Simulation summary

Calculations on a free-standing (100) slab of polar orthorhombic (Pca21) HfO2 with 6 cation layers (polar axis [001], H2O-covered surfaces (1 H2O/25 Å² each)) with r2SCAN on r2SCAN+rVV10 geometries (remark: not checked against measurements; sensitive to the arrangement of H) yield a magnitude of the difference between its faces' vacuum levels of 0.00 eV. With ωB97M-V/SMD//B3LYP-D4 with no outer waters, we obtain for the aqueous conversion of [RuOF5]⁻ (octahedral, singlet) to [RuOF5]⁻ (octahedral, triplet) (remark: not checked against measurements; a closed shell was kept, though an open one is lower) a standard Gibbs energy change at 25 °C of 9.8 kJ/mol.